Ti_Ru substitutional defect at the coincidence-site interface of RuAl(110) and TiN(111) with N termination of TiN, substituting for Ru 0.4 Å from the interface plane, one solute atom per 1.64 nm², matched at 13:21 surface cells, rotated by 11.3°, TiN strained by 1.7% and -1.2% by r²SCAN (remark: not checked against measurements; an idealized interface, with no sites tried inside the TiN) -> solute binding energy relative to a substitutional site in bulk RuAl, negative if bound -1.79 eV
Ti on an Al site at the Σ7 (321)[-111] symmetric tilt grain boundary of CsCl-structured RuAl, on the most open Al site of the GB, 1 solute/1.00 nm² by r²SCAN (remark: not checked against measurements) -> solute binding energy relative to a substitutional site in bulk RuAl, negative if bound 0.04 eV
Mo replacing Ru at the coincidence heterointerface of RuAl(110) and the Ta-terminated (0001) face of WC-prototype TaN, substituting for Ru 3.4 Å from the interface plane, one solute atom per 1.51 nm², matched at 6:10 surface cells, rotated by 24.7°, TaN strained by 1.6% and -0.5% by r²SCAN (remark: not checked against measurements; an idealized interface, with no sites tried inside the TaN) -> solute binding energy relative to a substitutional site in bulk RuAl, negative if bound 0.06 eV